When the gas-phase reaction BCl2(NEtMe) → BCl2(NHMe) + C2H4 is calculated with transition-state theory on ωB97M-V//PBE0-D3(BJ) (remark: not checked against measurements), the log10 of the high-pressure-limit unimolecular rate constant k∞ in s⁻¹ at 200 °C is -24.3, the log10 of the high-pressure-limit unimolecular rate constant k∞ in s⁻¹ at 300 °C is -17.6 and the log10 of the high-pressure-limit unimolecular rate constant k∞ in s⁻¹ at 400 °C is -12.9.

We ran transition-state theory on r2SCAN-D4//PBE0-D3(BJ) on the gas-phase reaction Si(NHEt)(OMe)3 → Si(NH2)(OMe)3 + C2H4 (remark: not checked against measurements) and found that its log10 of the high-pressure-limit unimolecular rate constant k∞ in s⁻¹ at 200 °C is -19.1, its log10 of the high-pressure-limit unimolecular rate constant k∞ in s⁻¹ at 300 °C is -13.4 and its log10 of the high-pressure-limit unimolecular rate constant k∞ in s⁻¹ at 400 °C is -9.4.

When the gas-phase reaction Al(NHtBu)3 → Al(NH2)(NHtBu)2 + Me2C=CH2 is calculated with transition-state theory on r2SCAN-D4//PBE0-D3(BJ) (remark: not checked against measurements), the log10 of the high-pressure-limit unimolecular rate constant k∞ in s⁻¹ at 200 °C is -16.0, the log10 of the high-pressure-limit unimolecular rate constant k∞ in s⁻¹ at 300 °C is -10.8 and the log10 of the high-pressure-limit unimolecular rate constant k∞ in s⁻¹ at 400 °C is -7.1.

We ran transition-state theory on PBE0-D3(BJ) on the gas-phase reaction Mg(vinyl)2 → MgH(vinyl) + C2H2 (remark: not checked against measurements) and found that its log10 of the high-pressure-limit unimolecular rate constant k∞ in s⁻¹ at 200 °C is -8.6, its log10 of the high-pressure-limit unimolecular rate constant k∞ in s⁻¹ at 300 °C is -4.8 and its log10 of the high-pressure-limit unimolecular rate constant k∞ in s⁻¹ at 400 °C is -2.1.

We ran transition-state theory on r2SCAN-D4//PBE0-D3(BJ) on the gas-phase reaction Hf(NHMe)(NMe2)3 → HfH(NMe2)3 + HN=CH2 (remark: not checked against measurements; the saddle lies below the separated products) and found that its log10 of the high-pressure-limit unimolecular rate constant k∞ in s⁻¹ at 200 °C is -8.2, its log10 of the high-pressure-limit unimolecular rate constant k∞ in s⁻¹ at 300 °C is -4.5 and its log10 of the high-pressure-limit unimolecular rate constant k∞ in s⁻¹ at 400 °C is -2.0.

When the gas-phase reaction AlCl2(NHiPr) → AlCl2(NH2) + propene is calculated with transition-state theory on r2SCAN-D4//PBE0-D3(BJ) (remark: not checked against measurements), the log10 of the high-pressure-limit unimolecular rate constant k∞ in s⁻¹ at 200 °C is -20.1, the log10 of the high-pressure-limit unimolecular rate constant k∞ in s⁻¹ at 300 °C is -14.2 and the log10 of the high-pressure-limit unimolecular rate constant k∞ in s⁻¹ at 400 °C is -10.0.

When the gas-phase reaction TiH(OEt)3 → Ti(OEt)2 + EtOH is calculated with transition-state theory on PBE0-D3(BJ) (remark: not checked against measurements; the saddle lies below the separated products; the products need a change of spin), the log10 of the high-pressure-limit unimolecular rate constant k∞ in s⁻¹ at 200 °C is -12.5, the log10 of the high-pressure-limit unimolecular rate constant k∞ in s⁻¹ at 300 °C is -7.9 and the log10 of the high-pressure-limit unimolecular rate constant k∞ in s⁻¹ at 400 °C is -4.7.

We ran transition-state theory on ωB97M-V on the gas-phase reaction WO(OtBu)4 → WO(OH)(OtBu)3 + Me2C=CH2 (remark: not checked against measurements) and found that its log10 of the high-pressure-limit unimolecular rate constant k∞ in s⁻¹ at 200 °C is -6.7, its log10 of the high-pressure-limit unimolecular rate constant k∞ in s⁻¹ at 300 °C is -3.0 and its log10 of the high-pressure-limit unimolecular rate constant k∞ in s⁻¹ at 400 °C is -0.4.

When the gas-phase reaction Ga(iBu)3 → GaH(iBu)2 + Me2C=CH2 is calculated with transition-state theory on ωB97M(2)//PBE0-D3(BJ) (remark: not checked against measurements), the log10 of the high-pressure-limit unimolecular rate constant k∞ in s⁻¹ at 200 °C is -1.5, the log10 of the high-pressure-limit unimolecular rate constant k∞ in s⁻¹ at 300 °C is 1.1 and the log10 of the high-pressure-limit unimolecular rate constant k∞ in s⁻¹ at 400 °C is 3.0.

When the gas-phase reaction SeH(OSiMe3) → Se + SiMe3(OH) is calculated with transition-state theory on ωB97M(2)//PBE0-D3(BJ) (remark: not checked against measurements; the products need a change of spin), the log10 of the high-pressure-limit unimolecular rate constant k∞ in s⁻¹ at 200 °C is -6.0, the log10 of the high-pressure-limit unimolecular rate constant k∞ in s⁻¹ at 300 °C is -2.6 and the log10 of the high-pressure-limit unimolecular rate constant k∞ in s⁻¹ at 400 °C is -0.3.

We ran transition-state theory on ωB97M-V//PBE0-D3(BJ) on the gas-phase reaction InH2(OH) → InH + H2O (remark: not checked against measurements) and found that its log10 of the high-pressure-limit unimolecular rate constant k∞ in s⁻¹ at 200 °C is -8.0, its log10 of the high-pressure-limit unimolecular rate constant k∞ in s⁻¹ at 300 °C is -4.2 and its log10 of the high-pressure-limit unimolecular rate constant k∞ in s⁻¹ at 400 °C is -1.6.

When the gas-phase reaction SiH3(NEtMe) → SiH2 + HNEtMe is calculated with transition-state theory on ωB97M-V//PBE0-D3(BJ) (remark: not checked against measurements), the log10 of the high-pressure-limit unimolecular rate constant k∞ in s⁻¹ at 200 °C is -17.5, the log10 of the high-pressure-limit unimolecular rate constant k∞ in s⁻¹ at 300 °C is -12.1 and the log10 of the high-pressure-limit unimolecular rate constant k∞ in s⁻¹ at 400 °C is -8.3.